Simulation summary

Pb2SnTiO6 (P21/c, No. 14), +3% isotropic strain within the (001) plane / PBEsol / harmonic average of the effective mass of holes over crystal directions: 0.867 m_e / E_strained − E_unstrained: 20.35 meV per atom / mean biaxial stress (tension positive): 8.197 GPa
CoNiSi4 (P4/mmm, No. 123) / optB88-vdW / theoretical E_gap: 0.00 eV
InGaAs2 (Cm), Cm order with 61% unlike pairs / r2SCAN / formation energy from the elements: -0.41 eV per atom
Al4C2TeSe (R3m, No. 160) / PBEsol / density ρ: 3.977 g/cc / nearest-neighbor distance averaged over all atoms: 2.107 Å / lattice constant a: 3.544 Å / lattice parameter c: 77.97 Å / mean radius of the first coordination shell around the aluminum site: 2.031 Å
Tl2InGaSe4 (I-42m) / PBEsol / theoretical minimum vertical band gap: 0.290 eV
W3Mo2 (I4/mmm, No. 139) / LAK / theoretical E_gap: 0.00 eV
MoReTe4 (P-6m2, No. 187) / SCAN / magnetic moment: 0.14 μB per atom
BiSbSe2Te, 2D sheet / PBE / electron affinity χ: 4.82 eV
NbN (Fm-3m) / PBE / density ρ: 8.233 g/cc / nearest-neighbor distance averaged over all atoms: 2.209 Å / lattice constant a: 4.418 Å / average Nb-site bond length (6 nearest neighbors): 2.209 Å [lab value: density = 8.43 g/cm³ (B1 (NaCl)), a = 4.388 Å (fcc)]
Ti2NbMoC4 (P2/m) / LAK (remark: doubtful: it includes the strain energy of another functional's geometry) / formation energy from the elements: -0.65 eV per atom
tungsten ditelluride (Pmn21, No. 31) / rVV10 / near-Fermi-level density of states (DOS, window half-width ≈ 0.4 eV): 0.282 states/eV per atom
SrGaAlTe4 (I222, No. 23) / LDA (remark: doubtful: it includes the strain energy of another functional's geometry) / formation energy from the elements: -0.74 eV per atom
CoPt2NiSi2 (R3m, No. 160), at a pressure of 20 GPa / WC / theoretical E_gap: 0.00 eV
Au6CdZrSe6 (R3, No. 146), at a pressure of 2 GPa / HSEsol / theoretical minimum vertical band gap: 1.104 eV
normal spinel nickel aluminate, uniaxial [110] strain of -0.75% / PBEsol / V/N: 9.4 Å3/atom
ScPb2NbO6 (Amm2, No. 38) / PBE / formation energy from the elements: -2.30 eV per atom
Fe2Pt3Ni3 (Cmmm, No. 65), at a pressure of 15 GPa / PBE / lattice constant a: 7.441 Å / b-axis length: 7.467 Å / lattice parameter c: 3.557 Å / density ρ: 14.67 g/cc / nearest-neighbor distance averaged over all atoms: 2.544 Å / minimum first-shell coordination distance d_min of Ni: 2.508 Å
ScC2 (P6/mmm) / PBEsol / near-Fermi-level density of states (DOS, window half-width ≈ 0.2 eV): 0.338 states/eV per atom / Fermi velocity averaged over the Fermi surface: 6.507 10⁵ m/s / intraband plasma frequency ω_p (isotropic average): 7.231 eV / basal-plane Drude plasma energy ħω_p: 6.879 eV / Drude plasma frequency for light polarized along c: 7.888 eV / ρ × λ (directional average): 7.005 10⁻¹⁶ Ω m²
In4GaP4As (Imm2, No. 44) / GFN1-xTB (tight binding) / V/N: 25.8 Å3/atom
Ni2In-type Fe2Ge / PET-OMat-S (machine-learned potential) / formation energy from the elements: -0.04 eV per atom
BaSrZr2O6 (Cmmm) / PBEsol / density ρ: 5.837 g/cc / nearest-neighbor distance averaged over all atoms: 2.218 Å / lattice constant a: 8.246 Å / b-axis length: 8.301 Å / lattice parameter c: 4.184 Å / minimum distance from Zr to any other atom: 2.079 Å
TaMoN2 (P-3m1, No. 164) / PBEsol / V/N: 10.2 Å3/atom
TiSi2TaC4 (P3m1, No. 156), -0.8% isotropic strain within the (11-20) plane / PBE / out-of-plane strain ε_⊥ for the (11-20) orientation: 0.509 %
α-gallium oxide (R-3c, No. 167), -2.4% isotropic strain within the (0001) plane / r2SCAN / lattice constant a: 4.866 Å / lattice parameter c: 13.68 Å / density ρ: 6.655 g/cc / nearest-neighbor distance averaged over all atoms: 1.903 Å / minimum first-shell coordination distance d_min of Ga: 1.903 Å / longest Ga bond length in the first coordination shell: 2.052 Å [lab value: unstrained Ga2O3 (corundum type, R-3c): a = 4.98, c = 13.49 Å; unstrained Ga2O3 (α, R-3c): density = 6480 kg/m³]